Computed values

With DFT-LDA, we obtain for MoTi3V2N6 (space group Pmm2) a density of states within about 0.4 eV of the Fermi level of 0.584 states/eV per atom.